With r2SCAN+D4, we obtain for O3Sc2 (R-3c) a lowest optical vibration at Γ of 212 cm⁻¹, a highest vibration at Γ, with the longitudinal shift of 735 cm⁻¹ and a least principal static permittivity of 17.85.
Calculations on S4SbTl3 (I-43m) with r2SCAN+rVV10 yield a lowest optical vibration at Γ of -10 cm⁻¹ and a highest vibration at Γ, with the longitudinal shift of 361 cm⁻¹.
With r2SCAN+rVV10, we obtain for AgI4LaO12 (Cc) a lowest optical vibration at Γ of 32 cm⁻¹, a highest vibration at Γ, with the longitudinal shift of 844 cm⁻¹ and a least principal static permittivity of 10.68.
Calculations on AgSeTl (P4/nmm) with r2SCAN+rVV10 yield a lowest optical vibration at Γ of 33 cm⁻¹ and a top vibration frequency of 149 cm⁻¹.
Calculations on H6K3Pt (P-3m1) with DFT-PBEsol yield a lowest optical vibration at Γ of 70 cm⁻¹, a highest vibration at Γ, without the longitudinal shift of 1987 cm⁻¹ and a frequency of H in step with its own copies of 1213 cm⁻¹.
With r2SCAN+rVV10, we obtain for Ga2Sb2Te5 (P3m1) a lowest optical vibration at Γ of 16 cm⁻¹ and a highest vibration at Γ, with the longitudinal shift of 277 cm⁻¹.
With r2SCAN+rVV10, we obtain for CaMgP2Se6 (R3) a lowest optical vibration at Γ of 39 cm⁻¹ and a highest vibration at Γ, with the longitudinal shift of 484 cm⁻¹.
With r2SCAN+rVV10, we obtain for Bi2ClCsF6 (Cmcm) a lowest optical vibration at Γ of 14 cm⁻¹, a highest vibration at Γ, with the longitudinal shift of 495 cm⁻¹ and a mean frequency of the polar vibrations of 83 cm⁻¹.
Calculations on Br3ClLi2O4 (P-1) with r2SCAN+rVV10 yield a lowest optical vibration at Γ of 38 cm⁻¹ and a highest vibration at Γ, with the longitudinal shift of 869 cm⁻¹.
With r2SCAN+rVV10, we obtain for Br4In2Zn (P21) a lowest optical vibration at Γ of 13 cm⁻¹, a highest vibration at Γ, with the longitudinal shift of 238 cm⁻¹ and a mean frequency of the polar vibrations of 18 cm⁻¹.
With r2SCAN+D4, we obtain for Sc3AsO6 (P-3) a lowest optical vibration at Γ of 23 cm⁻¹, a highest vibration at Γ, with the longitudinal shift of 785 cm⁻¹ and a least principal static permittivity of 8.15.
Calculations on LaLuAg2Te4 (Cmm2) with r2SCAN+rVV10 yield a lowest optical vibration at Γ of 37 cm⁻¹ and a top vibration frequency of 178 cm⁻¹.
With r2SCAN+rVV10, we obtain for Cl4ORbTa (P2/c) a lowest optical vibration at Γ of 34 cm⁻¹, a highest vibration at Γ, with the longitudinal shift of 783 cm⁻¹ and a mean frequency of the polar vibrations of 155 cm⁻¹.
With r2SCAN+rVV10, we obtain for CuMgP (Pnma) a lowest optical vibration at Γ of 76 cm⁻¹ and a highest vibration at Γ, with the longitudinal shift of 363 cm⁻¹.
Calculations on PbFCl-type FIPb with r2SCAN+rVV10 yield a lowest optical vibration at Γ of 41 cm⁻¹, a highest vibration at Γ, with the longitudinal shift of 334 cm⁻¹ and a least principal static permittivity of 9.73.
Calculations on AsRbS2 (C2/c) with r2SCAN+rVV10 yield a lowest optical vibration at Γ of -26 cm⁻¹ and a highest vibration at Γ, with the longitudinal shift of 387 cm⁻¹.
With r2SCAN+rVV10, we obtain for F12Pb5Tl2 (I4/mmm) a lowest optical vibration at Γ of 26 cm⁻¹, a highest vibration at Γ, with the longitudinal shift of 335 cm⁻¹ and a least principal static permittivity of 18.18.
With BEEF-vdW, we obtain for BaH3Sr (Pm-3m) a lowest optical vibration at Γ of -230 cm⁻¹ and a highest vibration at Γ, without the longitudinal shift of 1182 cm⁻¹.
Calculations on CsKSe3 (Cmc21) with r2SCAN+rVV10 yield a lowest optical vibration at Γ of 38 cm⁻¹ and a highest vibration at Γ, with the longitudinal shift of 258 cm⁻¹.
Calculations on LuAuTe2 (P-421m) with r2SCAN+rVV10 yield a lowest optical vibration at Γ of 17 cm⁻¹ and a top vibration frequency of 168 cm⁻¹.
With r2SCAN+rVV10, we obtain for Au2BrF (Cmm2) a lowest optical vibration at Γ of 61 cm⁻¹ and a highest vibration at Γ, with the longitudinal shift of 411 cm⁻¹.
With r2SCAN+rVV10, we obtain for Rb2TeSe4 (C2/m) a lowest optical vibration at Γ of 41 cm⁻¹ and a highest vibration at Γ, with the longitudinal shift of 256 cm⁻¹.
With DFT-r2SCAN, we obtain for Ba2HfSe4 (I4/mmm) a lowest optical vibration at Γ of 37 cm⁻¹ and a highest vibration at Γ, without the longitudinal shift of 232 cm⁻¹.
With r2SCAN+rVV10, we obtain for Li2O13Si6 (Aem2) a lowest optical vibration at Γ of 66 cm⁻¹ and a highest vibration at Γ, with the longitudinal shift of 1245 cm⁻¹.